{"formula": "Mg3CdHg2Se2Te4", "sg": "P1", "xc": "HSE06", "calculated energy gap [eV]": 1.64}
{"formula": "Ta3Ti2CN4", "sg": "P-6m2", "xc": "WC", "electronic DOS in a window of about ±0.2 eV centered on the Fermi energy [states/eV per atom]": 0.562, "spin polarisation of the electronic states near the Fermi level [%]": 2.12, "max. atomic spin moment m_s [μB]": 0.042}